First-principles data

Calculations on the gas-phase dissociative electron attachment e⁻ + Ga(C5Me5)Me2 → Ga(C5Me5)Me⁻ (rearranged) + CH3 with ωB97M-V//ωB97X-D3(BJ) (remark: not checked against measurements) yield a thermochemical threshold energy at 0 K of 1.55 eV.
Calculations on the gas-phase ion-pair formation e⁻ + AlH2(SMe) → AlH2⁺ + SMe⁻ + e⁻ with ωB97M-V//ωB97X-D3(BJ) (remark: not checked against measurements) yield a thermochemical threshold energy at 0 K of 9.11 eV.
With ωB97M-V//ωB97X-D3(BJ), we obtain for the reaction GeCl2(CO)(g) + e⁻ → GeCl(CO)(g) + Cl⁻(g) (remark: not checked against measurements) a thermochemical threshold energy at 0 K of 0.27 eV.
Calculations on the gas-phase dissociative ionization e⁻ + TeMe(SMe) → TeMe⁺ + SMe + 2 e⁻ with ωB97M-V//ωB97X-D3(BJ) (remark: not checked against measurements) yield a thermochemical threshold energy at 0 K of 10.46 eV.
Calculations on the gas-phase ion-pair formation e⁻ + MoO2Cl(NMe2) → MoOCl(NMe2)⁺ + O⁻ + e⁻ with r2SCAN-D4//ωB97X-D3(BJ) (remark: not checked against measurements) yield a thermochemical threshold energy at 0 K of 12.53 eV.
With r2SCAN-D4//ωB97X-D3(BJ), we obtain for the gas-phase dissociative ionization e⁻ + SiEtCl3 → SiCl3⁺ + C2H5 + 2 e⁻ (remark: not checked against measurements) a thermochemical threshold energy at 0 K of 11.47 eV.
With ωB97M-V//ωB97X-D3(BJ), we obtain for the gas-phase dissociative electron attachment e⁻ + InCl(NMe2) → In(NMe2) + Cl⁻ (remark: not checked against measurements) a thermochemical threshold energy at 0 K of -1.12 eV.
With ωB97M-V//ωB97X-D3(BJ), we obtain for the gas-phase dissociative electron attachment e⁻ + Sb(NMe2)3 → Sb(NMe2)2⁻ + NMe2 (remark: not checked against measurements) a thermochemical threshold energy at 0 K of 1.20 eV.